According to DFT (r2SCAN), Ca$_{2}$Pt$_{3}$CuGa$_{4}$ in P$\bar{4}$m2 has a reflectance (450 nm) of 58 %, a reflectance (550 nm) of 67 %, a reflectance (633 nm) of 71 % and a reflectance (650 nm) of 72 %.